First-principles data

r²SCAN on HSE06 geometries gives a vacancy of Al in wurtzite AlN (P63mc) (charge 0, spin 3/2, about C3v symmetry, nucleus: Al with 4 N at 1.86 to 1.89 Å, 1.86 Å from the atom with the most spin, mean of 6 alike) (remark: the isotropic part lacks core polarization) an a<sub>iso</sub>(²⁷Al) of -8.44 MHz and a ²⁷Al dipolar hyperfine coupling b (A<sub>∥</sub> = a<sub>iso</sub> + 2b) of 0.33 MHz.
DD-PBE0 on HSE06 geometries gives a V<sub>O</sub>-V<sub>O</sub> pair in alpha-Al<sub>2</sub>O<sub>3</sub> (charge -1, spin 1/2, about Ci symmetry, nucleus: Al with 6 O at 1.84 to 1.98 Å, 5.52 Å from the atom with the most spin, mean of 2 alike) (remark: the isotropic part lacks core polarization) an a<sub>iso</sub>(²⁷Al) of 14.7 MHz and a ²⁷Al dipolar hyperfine coupling b (A<sub>∥</sub> = a<sub>iso</sub> + 2b) of 0.65 MHz.